Computed values

We ran DFT (r2SCAN) on MoNi₄ (space group I4/m, no. 87) (r²SCAN geometry) and found that its mean Fermi velocity v_F is 2.37 ×10⁵ m/s.
When gaseous WOF4(AsH3)⁺ (doublet, cation of: (arsine)tetrafluorooxotungsten) is calculated with ωB97X-D3(BJ), the ZPE correction is 1.002 eV.